[HISS] a-SiO2/a-InGaZnO4 interface with a nearby oxygen vacancy, depth in a-InGaZnO4 = 2.2 Å, relative to interface 2 (remark: one site in one model; one charge is only metastable; the glass itself may hold the carrier; the defect moves or rebonds away from this site; an unsure charge correction; a lower structure may be missing; the same calculation in HSE06 missed its lab check): transition level above valence band of amorphous InGaZnO4 (+2/+1) = 3.99 eV
[HISS] interstitial O near the interface of amorphous Al2O3 on amorphous InGaZnO4, 0.5 Å into the amorphous InGaZnO4 from interface 1, bonded to 1 O at charge +2, bonded to 2 Ga + 1 Zn at charge -2 (remark: one site in one model; a metastable level in HSE06; includes a wider rearrangement of the stack; the defect moves or rebonds away from this site; the same calculation in HSE06 missed its lab check): transition level above valence band of amorphous InGaZnO4 (0/-1) = 2.54 eV
[HISS] O monovacancy next to 2 Y substituted for 2 Hf near the interface of amorphous InGaZnO4 capped with amorphous HfO2, depth in a-HfO2 = 0.0 Å, relative to interface 1 (remark: one site in one model; a metastable level in HSE06; includes a wider rearrangement of the stack; the same calculation in HSE06 missed its lab check): transition level above valence band of amorphous InGaZnO4 (-1/-2) = 3.15 eV